Calculated properties

formula & case & functional & remark & ΔE_seg from a substitutional site in bulk CoSi2 (negative = attractive) [eV] \\
\hline
silver substituted for silicon at the Σ11 (113)[1-10] symmetrical tilt grain boundary in fluorite-structured CoSi2 & solute on the Si site 1.4 Å away from the interface plane, boundary area of 0.94 nm² per solute atom & DFT-r2SCAN & not checked against measurements & -1.42 \\